At the r²SCAN+rVV10 level, the (211) surface plane of ordered InAs0.5P0.5 (space group I-42d) shows a surface formation energy of 0.9 J/m^2.

At the r2SCAN level, the (001) surface plane of CePd2Sn2 (space group P21/m) shows a surface formation energy of 1.2 J/m^2.

At the r2SCAN level, the (100) surface plane of Ir8SiAs23 (space group Pm) shows a surface formation energy of 1.2 J/m^2.

At the LDA level, the (0001) surface plane of La5Pb3 (space group P63/mcm) shows a surface formation energy of 0.8 J/m^2.

According to r2SCAN, the (001) surface plane of ordered Sr0.875Ca0.125Ta2O6 (space group Cm) has a surface formation energy of 1.4 J/m^2.

At the r2SCAN level, the (11-2) surface plane of CoNi7Si8 (space group P-1) (no spin) shows a surface formation energy of 2.1 J/m^2.

At the r²SCAN+rVV10 level, the (10-14) surface plane of KSmSe2 (space group R-3m) shows a surface formation energy of 0.5 J/m^2.

According to r2SCAN, the (001) surface plane of Sr3Mg4Ge4 (space group Immm) has a surface formation energy of 0.7 J/m^2.

At the r2SCAN level, the (10-2) surface of Zn12Ge5SiO24 (space group P1) shows a surface formation energy of 1.2 J/m^2.

According to r²SCAN+rVV10, the (110) surface plane of SbSi15F64 (space group P-43m) has a surface formation energy of 0.1 J/m^2.

At the r²SCAN+rVV10 level, the (100) surface of Sc3ZrO (space group Pm-3m) shows a surface formation energy of 1.3 J/m^2.

At the r²SCAN+rVV10 level, the (116) surface plane of BeGeSb2 (space group I-42d) shows a surface formation energy of 0.9 J/m^2.